Computed values

Crystal & Space group & Functional & Elastic constant (C16) [GPa] \\
\hline
barium niobium oxide BaNb$_5$O$_8$ & P4/m & r²SCAN & -2.7 \\